Simulation summary

[HSE06] interstitial H near the interface of HfO2 on GaN(0001), 4.6 Å into the amorphous HfO2 from interface 2, the N face, (000-1), of GaN against HfO2, bonded to 1 O at charge +1, bonded to 3 Hf at charge -1 (remark: one site in one model): net spin moment (charge state -1) = 0.00 μB, length of the H atom's shortest bond, to Hf (charge state -1) = 1.990 Å, intrinsic atomic orbital (IAO) charge of the H atom (charge state -1) = -0.23 e
[r²SCAN] non-crystalline Ga-Zn oxide of metal composition Ga:Zn = 5:1, H atom (neighbours Ga at 1.52 Å (which has 3 O); nearest O at 2.62 and 2.70 Å) at an O vacancy holding one H (charge 0; as H on metal; the missing O was bonded to 3 Ga; nearest metals Ga at 1.5 Å, Ga at 2.9 Å, Ga at 3.1 Å, Ga at 3.2 Å and Ga at 3.3 Å) (remark: a learned potential made the glass; this form is never the stable one in HSE06): net s spin on the atom (in its PAW sphere) = 0.000 electrons
[HSE06 ΔSCF on r²SCAN+rVV10 geometries] Si0.5Ge0.5(100)-(2×1) slab whose dimer atoms each carry one Cl, surface Si atom (bonded to 2 Si and Ge, and to F of the adsorbate; 3.3 Å below the adsorbate-free surface's top heavy atom) beside reacted ClF3 (split into Cl (on Si) and 3 × F (on Si)), areal coverage of 0.82 per square nanometer (remark: one random arrangement of the alloy; other products may be lower): core-level Si 2p3/2 binding energy (from the vacuum level of the adsorbate-free surface, calibrated to one measured line) = 106.45 eV, core-level Si 2p3/2 binding-energy shift (relative to the substrate's own line) = 1.01 eV
[LAK on r²SCAN geometries] MgZnO2 (Pmc21) with Zr on 6.25% of the Mg sites (1.3×10²¹ cm⁻³), ordered alloy, periodic array of neutral dopants, at the undoped r2SCAN lattice, no spin-orbit coupling (remark: not checked against measurements): band velocity relative to the undoped band's (corrected for the array's band folding, at the Fermi surface) = 0.97, spectral weight kept by the unfolded band (at the Fermi surface) = 93 %, share of the band on Zr (at the Fermi surface) = 2.6 %, share of the band on the replaced atom before doping (at the Fermi surface) = 0.6 %
[r²SCAN+rVV10] α-cristobalite SiO2(101) surface with 4.9 single silanol groups per nm², band of the antisymmetric deformation of CH3 bonded to N (4 modes per cell) at the reacting site before the step O-Hf(C5H5)(NMe2)(OH)* + H2O → O-Hf(C5H5)(OH)2* + HNMe2 (earlier: HfCp(NMe2)3 binds at O-H and loses NMe2 as HNMe2, then H2O replaces the grafted group's NMe2 with OH, releasing HNMe2), A_cell = 1.6 nm² (remark: such values missed their lab check in r2SCAN+rVV10): harmonic wavenumber of the band's lowest mode = 1463 cm-1, harmonic wavenumber of the band's highest mode = 1511 cm-1, harmonic wavenumber (as seen by a field normal to the surface) = 1490 cm-1, harmonic wavenumber (as seen by a field parallel to the surface) = 1481 cm-1
[r²SCAN+rVV10] anatase polymorph of TiO2 with 1 Be and 1 W incorporated substitutionally at Ti sites for every 16 formula units, most stable configuration found, fully relaxed cell, P1 symmetry, ideal anatase axes with a ≤ b (remark: not checked against measurements; includes local shifts around the defects): mean polar displacement of Ti along a = 0.009 Å, mean polar displacement of Ti along b = 0.015 Å, mean polar displacement of Ti along c = 0.011 Å
[BEEF-vdW on rescaled rev-vdW-DF2 geometries] N-terminated ε-TaN(10-11) surface with one N atom of its top plane replaced by Hf, Hf displaced from the lattice site after relaxation (remark: the same calculation in rev-vdW-DF2 missed its lab check on pure metals): substitution energy (Hf taken from solid Hf, N returned to gaseous NH3 minus 3/2 H2) = 2.89 eV
[B3LYP-D4/C-PCM] third transition state in the aqueous cleavage of the Si-Si bond of Si(OH)F-Si on an edge of a ten-atom cage cut from silicon and capped with H, as on a (100) face (a cluster model of silicon) by HF with H3O⁺, 3 further explicit waters, etchant at 1 mol/L, its parts already together, associative path; at this point: 2 H transfers: Si-Si distance (bond to the leaving group) = 4.101 Å, magnitude of the imaginary frequency = 149 cm-1